First-principles data

Q: What does r²SCAN give for the (110) surface of V₃SiC (space group Cmcm) (8.6 Å film)?
A: The work function φ is 3.7 eV.

Q: What does r²SCAN+D3(BJ) give for an atomically thin sheet of MoWNbSe₆ (space group Cm) (1 layer)?
A: The work function φ is 5.5 eV.